Computed values

Task: estimate the r2SCAN+rVV10 result for a C atom (in a molecule with no bond to the surface; bonded to 2 H and O) of intact adsorbed HCHO on am-SiO2 with a surface OH concentration of 4.1 per nm² (coverage = 0.69/nm2) (remark: one small patch, and a learned potential made the glass; the surface is metastable, as it has a lower form; at best metastable, as a reacted form is lower).
Answer: bond length C-H 1.10 Å, bond length C-O 1.21 Å and height above the adsorbate-free surface's top heavy atom -0.9 Å